Computed values

At the r2SCAN level, the (0001) surface of Rh2In3 [P-3m1] (10.9 Å film) shows a mean nearest-neighbour (NN) spacing of 2.729 Å, a distance between the top and bottom atomic planes of the slab of 9.325 Å and a minimum nearest-neighbour distance of 2.716 Å.

At the vdW-DF2 level, the (100) surface of Cu2GeSSe2 [Cmc21] (17.3 Å film) shows a calculated lowest direct bandgap of 0.325 eV.

At the r2SCAN level, a 2D sheet of orthorhombic ScTe₃ [Cmcm, no. 63] (1 ML) shows a density of states N(E) averaged over approximately E_F ± 0.2 eV of 0.217 states/eV per atom.

According to PBEsol, rhombohedral CoNi₂Cu [R-3m, no. 166] has a second-order elastic constant C12 of 148.5 GPa, a second-order elastic constant C13 of 118.3 GPa, a second-order elastic constant C33 of 397.4 GPa, a second-order elastic constant C44 of 80.17 GPa, a largest local magnetic moment (spin contribution) of 1.690 μB and a Voigt-Reuss-Hill Poisson ratio ν_VRH of 0.303.

According to AM05, an In atom occupying an Al lattice site (next to 8 Al and 4 Nb) in tetragonal Ti₂NbAl₅ [I4/mmm, no. 139] (1/25 substitution) has a density of states N(E) averaged over approximately E_F ± 0.4 eV of 0.621 states/eV per atom.

According to r2SCAN, a tetragonal LaRhPF(1 0 0) slab [P4/nmm, no. 129] (9.7 Å thick) has a WF of 3.6 eV.

According to HSE06+D3(BJ), an As atom occupying a S lattice site (site 1 of 2) in 3R-moly disulfide (12.5% As substitution) has a calculated widest band gap in the vicinity of the Fermi level of 0.686 eV and a calculated E_LUMO − E_HOMO of 0.000 eV.

According to r2SCAN+rVV10, hexagonal CrV₂WN₄ [P-6m2, no. 187] has a density of states N(E) averaged over approximately E_F ± 0.4 eV of 0.509 states/eV per atom.